r2SCAN+rVV10 run on adsorbate-free Cu (111) facet, C atom (bonded to 3 H and C; one of 2 alike) of intact adsorbed SiH3(NEt2), at a coverage of 1.14/nm² finished: shortest bond length C-H = 1.09 Å, longest bond length C-H = 1.10 Å, bond length C-C = 1.52 Å, height above the adsorbate-free surface's top heavy atom = 3.2 Å